Computed values

When a Nb<sub>Hf</sub>-Ba<sub>Hf</sub> pair in monoclinic HfO<sub>2</sub> in P2<sub>1</sub>/c, monoclinic (charge 0, spin 1/2, about C1 symmetry, nucleus: Hf with 7 O at 1.97 to 2.46 Å, 2.26 Å from the atom with the most spin) is calculated with HSE06 (remark: this charge is never the stable one; the isotropic part lacks core polarization), the ¹⁷⁷Hf A-tensor eigenvalue of smallest magnitude is -20.4 MHz, the intermediate-magnitude principal value of the ¹⁷⁷Hf hyperfine tensor is -21.5 MHz and the ¹⁷⁷Hf principal hyperfine coupling constant (largest in magnitude) is -22.7 MHz.